Calculated properties

Within HSE06, the (11-20) surface of Al4N2PAs (P3m1) (8.8 Å film) is found to have a conduction band minimum below the vacuum level of 3.4 eV.